Simulation summary

According to r2SCAN energies of spin-polarised determinants, the NV⁻ center in diamond under (+1.25, +1.25, 0)% strain has a triplet-to-singlet excitation energy of 0.28 eV.
According to r2SCAN broken-symmetry total energies, NV⁻ in 3C-SiC with back Sn, 2.48% ¹³C and 1.8% ²⁹Si has a triplet-to-singlet excitation energy of 0.16 eV.
At the r2SCAN with broken-symmetry determinants level, NV⁻ in 3C-SiC with back C at (−1, −0.8, +0.5)% strain shows a triplet-to-singlet excitation energy of 0.12 eV.